Computed values

When Al-decorated Σ11 (113)[1-10] STGB of FCC Ir (substituting for Ir, 8.16 solute atoms per nm²) is calculated with r2SCAN, the d$_{min}$(Al-Ir) is 2.51 Å, the shortest Al-Al contact is 2.72 Å, the Bader charge on the aluminum solute is 2.22 e and the GB expansion along the plane normal, referenced to the clean GB is -0.09 Å.